Task: estimate the PBEsol result for tetragonal NaIn₃P₂Te₂ [No. 115] (remark: doubtful: the gap is so narrow that the bands may be inverted).
Answer: electron effective mass 0.08 m₀

Q: What does optPBE-vdW give for cubic perovskite BaSiO₃?
A: The electron effective mass is 0.20 m₀.

Q: What does PBEsol+D3 give for Sr2ZnO2ClBr [I4mm]?
A: The electron effective mass is 0.35 m₀.

Task: estimate the AK13 result for BaGa2S2Se2 [Cccm].
Answer: electron effective mass 0.58 m₀

Q: What does SCAN+rVV10 give for BaCdTe2 [I-4m2]?
A: The electron effective mass is 0.40 m₀.

Task: estimate the PBEsol result for rhombohedral KCoSe₂ [No. 160].
Answer: electron effective mass 0.36 m₀

Task: estimate the PBEsol result for orthorhombic Sc₂Al₃AgSe₈ [No. 44] (remark: doubtful: the gap is so narrow that the bands may be inverted).
Answer: electron effective mass 0.15 m₀

Task: estimate the PBEsol result for tetragonal ordered Cd₀.₈Mg₀.₂Te [No. 119].
Answer: electron effective mass 0.08 m₀

Task: estimate the vdW-DF3-opt1 result for monoclinic ordered K₀.₅Na₀.₅CN [No. 15].
Answer: electron effective mass 0.97 m₀

Task: estimate the OFR2 result for Mg4TaNbN6 [Cm].
Answer: electron effective mass 0.94 m₀

Task: estimate the PBEsol result for rhombohedral ordered PbS₀.₂Se₀.₆Te₀.₂ [No. 160] (remark: doubtful: the gap is so narrow that the bands may be inverted).
Answer: electron effective mass 0.11 m₀

Task: estimate the AM05 result for cubic SrHfF₆ [No. 225].
Answer: electron effective mass 0.65 m₀

Task: estimate the PBEsol result for LiZrRuBi [F-43m].
Answer: electron effective mass 0.34 m₀

Q: What does PBEsol+U give for CuCdAlS3 [Cm]?
A: The electron effective mass is 0.19 m₀.

Task: estimate the PBEsol result for orthorhombic ordered In₀.₂Al₀.₈P [No. 44] (remark: doubtful).
Answer: electron effective mass 0.34 m₀

Q: What does BEEF-vdW give for trigonal K₂GaO₂F [No. 164]?
A: The electron effective mass is 0.42 m₀.